compound  symmetry  case  method  remark  result
rutile-type ruthenium dioxide  -  neutral O_i, 24-atom cell  PBE  -  density of states N(E) averaged over approximately E_F ± 0.4 eV 0.653 states/eV per atom
hexagonal VNbC2  P-6m2  neutral Va_V, 36-atom cell  r2SCAN  -  density of states N(E) averaged over approximately E_F ± 0.4 eV 0.587 states/eV per atom
trigonal RuCoNi  P3m1  -  PW91  -  density of states N(E) averaged over approximately E_F ± 0.4 eV 1.496 states/eV per atom; spin polarization ratio near the Fermi energy -18.58 %; maximum local spin moment 1.519 μB
tetragonal GaSn7Ge8  P-4m2  far pair  PW91  doubtful  density of states N(E) averaged over approximately E_F ± 0.4 eV 0.190 states/eV per atom
vanadium(III) oxybromide (VOBr)  -  sheet  rev-vdW-DF2  -  density of states N(E) averaged over approximately E_F ± 0.4 eV 0.731 states/eV per atom; spin polarization ratio near the Fermi energy 96.27 %; maximum local spin moment 1.853 μB
trigonal Ge2SiC  P3m1  -  PW91  -  density of states N(E) averaged over approximately E_F ± 0.4 eV 0.167 states/eV per atom
MoAsP  Cm  -  optB88-vdW  -  density of states N(E) averaged over approximately E_F ± 0.4 eV 0.329 states/eV per atom
tetragonal CoRuSi4  P4/mmm  -  PBEsol  -  density of states N(E) averaged over approximately E_F ± 0.4 eV 0.433 states/eV per atom; highest Gamma-point phonon wavenumber of the calculated cell 433.2 cm^-1
tetragonal sodium iron arsenide (NaFeAs)  P4/nmm  neutral Vac_Na, 24-atom cell  LDA  -  density of states N(E) averaged over approximately E_F ± 0.4 eV 0.617 states/eV per atom
tetragonal CaCdBiF  P4/nmm  Se_Bi, 1 in 8  r2SCAN  -  density of states N(E) averaged over approximately E_F ± 0.4 eV 0.113 states/eV per atom
tetragonal SrPbZrRuO6  I-4  -  revTPSS  -  density of states N(E) averaged over approximately E_F ± 0.4 eV 0.267 states/eV per atom; spin polarization ratio near the Fermi energy -76.70 %; maximum local spin moment 1.409 μB
hexagonal CaLaSn  P63/mmc  -  r2SCAN  -  density of states N(E) averaged over approximately E_F ± 0.4 eV 0.657 states/eV per atom
Fe2CoNiAl4  P4/mmm  -  PBE  -  density of states N(E) averaged over approximately E_F ± 0.4 eV 0.528 states/eV per atom; ΔH_mix relative to FeNiAl2 (Fm-3m) and FeCoAl2 (Fm-3m) -17.69 meV/atom
trigonal NbMoSSe3  P3m1  -  optB88-vdW  doubtful  density of states N(E) averaged over approximately E_F ± 0.4 eV 0.431 states/eV per atom
orthorhombic tetratantalum hafnium pentacarbide (HfTa4C5)  Immm  neutral Vac_Ta (site 1 of 2), 30-atom cell  r2SCAN  -  density of states N(E) averaged over approximately E_F ± 0.4 eV 0.237 states/eV per atom
CoSe  P-3m1  -  LDA  -  density of states N(E) averaged over approximately E_F ± 0.4 eV 0.946 states/eV per atom